Computed values

Within r2SCAN+rVV10, a surface Ir atom (bonded to 9 Ir, and to Cl and Zr of the adsorbate; 0.1 Å above the adsorbate-free surface's top heavy atom) beside intact adsorbed ZrCl4 on pristine iridium (111) substrate (adsorbed at an areal density of 0.98/nm²) is found to have a smallest bond length d(Ir–Ir) of 2.68 Å, a max. Ir-Ir bond distance of 2.84 Å, a d(Ir–Cl_ads) of 2.45 Å and a d(Ir–Zr_ads) of 3.06 Å.